Computed values

When B hopping along Si⁰-Si²⁺-O at a rough Si(001)/SiO2 interface (entry 55: Si-Si 2.44 Å, Si-O-Si 160°) is calculated with PET-MAD (a learned potential), the ΔE of the hop is 0.0475 eV and the migration barrier is 0.707 eV.